Computed values

Calculations on Li(i)–B(Si) in α-quartz SiO2 [P3_221] (charge state +1, total spin 1/2, approximate point group C1) with hybrid DFT (HSE06) yield a N↑ − N↓ summed over all B atoms of 0.00 electrons, a N↑ − N↓ summed over all Li atoms of 0.00 electrons, a N↑ − N↓ summed over all O atoms of 1.01 electrons and a N↑ − N↓ summed over all Si atoms of -0.01 electrons.
With r²SCAN on HSE06 geometries, we obtain for H(i)–Mg(B) in zinc-blende BN (-1 charge state, S = 1/2, near-C3v symmetry) (remark: this charge is never the stable one) a N↑ − N↓ summed over all B atoms of 0.10 electrons, a N↑ − N↓ summed over all H atoms of 0.50 electrons, a N↑ − N↓ summed over all Mg atoms of 0.01 electrons and a N↑ − N↓ summed over all N atoms of 0.38 electrons.
With hybrid DFT (HSE06), we obtain for Li(Mg)–B(Mg) in MgO (charge state -1, total spin 1/2, point group approx. Cs) a N↑ − N↓ summed over all B atoms of 0.65 electrons, a N↑ − N↓ summed over all Li atoms of 0.00 electrons, a N↑ − N↓ summed over all Mg atoms of 0.06 electrons and a N↑ − N↓ summed over all O atoms of 0.29 electrons.
With r²SCAN on HSE06 geometries, we obtain for Sc(Ga)–B(Ga) in GaN (charge state +1, total spin 1/2, point group approx. Cs) a N↑ − N↓ summed over all B atoms of 0.00 electrons, a N↑ − N↓ summed over all Ga atoms of -0.02 electrons, a N↑ − N↓ summed over all N atoms of 1.02 electrons and a N↑ − N↓ summed over all Sc atoms of 0.00 electrons.